Simulation summary

With r²SCAN ΔSCF on r²SCAN+rVV10 geometries, we obtain for a Se atom (bonded to 4 W of the surface) of reacted H2Se (split into Se (on W) and 2 × H (on W)) on adsorbate-free W(110) (adsorbed at an areal density of 0.88/nm²) (remark: not checked against measurements; other products may be lower) a shift in Se 3d5/2 core ionisation energy (binding energy plus adsorbate-free surface work function) relative to selenium attached to 2 H in H2Se gas of -3.20 eV, an initial-state Se 3d5/2 binding energy shift (vs. Se bound to 2 H in gaseous H2Se, work function of the adsorbate-free surface added) of 0.89 eV and a final-state (FS) term of the Se 3d5/2 CLS (ref. Se bound to 2 H in H2Se gas, adsorbate-free surface WF added) of -4.09 eV.